Calculated properties

* short-circuited Mo(110)/wurtzite Al<sub>0.67</sub>Sc<sub>0.33</sub>N(0001)/Mo(110) capacitor, 8 cation planes thick, ordered alloy with zigzag chains of the rarer cation, bcc Mo strained to fit the film, abrupt single-domain model, with Al in place of the metal of the electrode's first plane at its top interface, polarized away from the top interface, at the interface that the polarization points toward: r2SCAN+rVV10 (remark: not checked against measurements; an electrode reconstructed) surface density of contacts between the film's N and the electrode's Mo 1.2 per nm², shortest contact distance between film N and electrode Mo atoms 2.61 Å, average N(film)–Mo(electrode) bond length 2.61 Å, surface density of contacts between the film's Al and the electrode's Mo 19.3 per nm², shortest contact distance between film Al and electrode Mo atoms 2.75 Å, average Al(film)–Mo(electrode) bond length 3.00 Å